First-principles data

MACE-MPA-0 (machine-learned potential) run on LaPtInO6 in P312 finished: B0 = 103 GPa
r2SCAN+rVV10 run on W3Se2Te4 in P-6m2 finished: volume = 24.7 Å^3/atom
r2SCAN+SOC run on Al2TiN3 in Cmmm finished: volume = 8.8 Å^3/atom
PET-OMAD-S (machine-learned potential) run on SrP in P6_3/mmc, started as NiAs type finished: formation enthalpy = -0.59 eV atom⁻¹
GGA-PBEsol run on Ti2Ga3 in Cmcm finished: N(E) within ~0.2 eV of EF = 0.554 states/eV per atom
r²SCAN run on TaNbN2 in Cm, at 3 GPa finished: maximum distance from N to its first-shell neighbors = 2.132 Å, relative volume change = -1.183 %
PET-OMat-S (machine-learned potential) run on Y2Co2CIn2 in C2/m, at 2.5 GPa finished: volume = 18.4 Å^3/atom
r²SCAN run on Fe5Ga in P4/mmm, on the lattice of Fe5Si finished: elastic stiffness c13 = 150.6 GPa, elastic stiffness c33 = 319.1 GPa, elastic stiffness c44 = 102.8 GPa, largest on-site spin moment = 2.785 μB, ν (Hill average) = 0.335
GW (G₀W₀@r2SCAN) run on Cd6S2SeTe3 in Cm, -1% biaxial strain in the (001) plane finished: computed Eg (direct) = 1.262 eV
SevenNet-0 (machine-learned potential) run on Pt2Fe5Pd in Imm2 finished: B0 = 208 GPa
MS-B86bl run on La2FeNiO6 in R-3 (remark: doubtful: it includes the strain energy of another functional's geometry) finished: formation enthalpy = -2.27 eV atom⁻¹
PET-OMat-S (machine-learned potential) run on Mn2FePtNi8 in Cm finished: shear modulus (VRH average) = 92.97 GPa, E_Hill = 238.3 GPa, ν (Hill average) = 0.282, vL (polycrystal) = 5.578 km s⁻¹, transverse elastic wave velocity in the polycrystal = 3.075 km s⁻¹, Debye temperature from elastic constants = 449.6 K